DFT results

According to PBEsol, FeCu₈ (110) (I4/mmm) (slab thickness = 10.7 Å) (remark: not the ground state) has an electron work function of 4.7 eV.